Simulation summary

crystal & symmetry & theory & volume [Å3/atom] \\
\hline
Na$_{5}$Co$_{2}$F$_{12}$ & P-1, no. 2 & r2SCAN+U & 12.6 \\